| crystal | symmetry | case | theory | remark | As 3d binding energy shift with respect to the pristine bulk [eV] |
|---|---|---|---|---|---|
| zinc-blende GaAs | F-43m | C on As's site next to a vacancy of As, charge 0, atom: As with 4 Ga at 2.41 to 2.48 Å, 4.0 Å from the defect | PBEsol ΔSCF on r²SCAN geometries | such values missed their lab check; one k-point can split like atoms by about 0.3 eV | 0.12 |